Simulation summary

Calculations on the (101) YMn2Ga4 surface (space group I4/mmm, #139) (4.0 Å thick film) with PET-OMat-S (machine-learned potential) yield a surface energy of 1.09 J/m². Calculations on the (100) Ca6GaAl surface (space group I4/mmm, #139) (13.1 Å thick film) with HISS (remark: doubtful: it includes the strain energy of another functional's geometry) yield a surface energy of 0.56 J/m². Calculations on the (10-11) surface of Co2CuSn4 (space group R-3m) (10.5 Å film) with HSE06 (remark: doubtful: it includes the strain energy of another functional's geometry) yield a surface energy of 1.09 J/m². With PBEsol, we obtain for the (11-20) CaHgI2 surface (space group R-3m, #166) (6.6 Å thick film) a surface energy of 0.23 J/m². Calculations on the (110) La2NiSn4 surface (space group Amm2, #38) (6.4 Å thick film) with HSE06 (remark: doubtful: it includes the strain energy of another functional's geometry) yield a surface energy of 0.86 J/m². Calculations on the (10-10) CsK2At3 surface (space group P-3m1, #164) (9.0 Å thick film) with r²SCAN+rVV10 yield a surface energy of 0.32 J/m². Calculations on the (110) Sc4PdGa3 surface (space group P4/mmm, #123) (4.7 Å thick film) with HSE06 (remark: doubtful: it includes the strain energy of another functional's geometry) yield a surface energy of 1.30 J/m². With LDA+SOC, we obtain for the (11-20) BeHgS2 surface (space group R3m, #160) (9.3 Å thick film) (remark: doubtful: it includes the strain energy of another functional's geometry) a surface energy of 0.29 J/m². With MACE-MPA-0 (machine-learned potential), we obtain for the (10-10) BeZn2STe2 surface (space group P63mc, #186) (10.4 Å thick film) a surface energy of 0.15 J/m². Calculations on the (100) MgPbS2 surface (space group C2/m, #12) (14.0 Å thick film) with r²SCAN yield a surface energy of 0.21 J/m². Calculations on the (10-10) 2H-AgAlO2 surface (7.5 Å thick film) with AM05 (remark: doubtful: it includes the strain energy of another functional's geometry) yield a surface energy of 1.09 J/m². With PBEsol, we obtain for the (100) surface of CeTiGe (space group P4/nmm) (4.0 Å film) a surface energy of 1.55 J/m². Calculations on the (110) surface of MgLaCuZn (space group F-43m) (9.7 Å film) with HISS (remark: doubtful: it includes the strain energy of another functional's geometry) yield a surface energy of 0.97 J/m². Calculations on the (110) anti-PbCl2-type Rb2Te surface (9.4 Å thick film) with WC (remark: doubtful: it includes the strain energy of another functional's geometry) yield a surface energy of 0.22 J/m². Calculations on the (11-20) Li2BaSrSb2 surface (space group P-3m1, #164) (7.2 Å thick film) with r²SCAN yield a surface energy of 0.69 J/m². With HSE06, we obtain for the (100) Ni4ZnAl surface (space group C2/m, #12) (11.5 Å thick film) (remark: doubtful: it includes the strain energy of another functional's geometry) a surface energy of 2.02 J/m². Calculations on the (100) surface of Y2Co2Zn (space group Immm) (6.1 Å film) with r²SCAN yield a surface energy of 1.53 J/m². With SevenNet-0 (machine-learned potential), we obtain for the (001) surface of Ni6Cu5Al (space group Immm) (5.3 Å film) a surface energy of 1.77 J/m². Calculations on the (100) surface of MgHg2Se3 (space group Imm2) (8.6 Å film) with SevenNet-l3i5 (machine-learned potential) yield a surface energy of 0.22 J/m². With r²SCAN-L, we obtain for the (110) Au3Ge2 surface (space group P-1, #2) (8.9 Å thick film) (remark: doubtful: it includes the strain energy of another functional's geometry) a surface energy of 0.48 J/m². With LDA, we obtain for the (100) surface of PbSn4Se5 (space group C2/m) (12.2 Å film) (remark: doubtful: it includes the strain energy of another functional's geometry) a surface energy of 0.47 J/m². With r²SCAN, we obtain for the (11-20) surface of TiCo2Al2 (space group R3m) (4.1 Å film) (remark: doubtful: it includes the strain energy of another functional's geometry) a surface energy of 1.75 J/m². With r²SCAN+SOC, we obtain for the (11-20) KCdSbCl6 surface (space group P312, #149) (3.4 Å thick film) (remark: doubtful: it includes the strain energy of another functional's geometry) a surface energy of 0.22 J/m². Calculations on the (100) surface of CaPd2PAs (space group I4mm) (8.4 Å film) with rMS-RPBEl (remark: doubtful: it includes the strain energy of another functional's geometry) yield a surface energy of 0.80 J/m².